(11-20)-oriented Fe3Mn surface [P-6m2], 6.1 Å slab / PBEsol (remark: doubtful) / work function φ: 4.5 eV
MoS2Se2W [Pm], Sb substitutional on Mo (site 2 of 2), 1 of 4 replaced / HSE03 / maximum local spin moment: 0.273 μB